Compound; Symmetry; System; Method; Result
cubic ZnSc2S4; #227; neutral sulfur vacancy (VS); DFT-r2SCAN; net moment change per monovacancy (ΔM_vac) 0.00 Bohr magnetons
orthorhombic ScNiSn(1 0 0) surface; #62; spin-unpolarized; DFT-r2SCAN; surface energy per unit area 1.43 J m⁻²